DFT results

crystal	symmetry	functional	theoretical direct gap Eg^dir [eV]
calcium ferrite-type CaAl2O4	Pnma	HSE06	6.75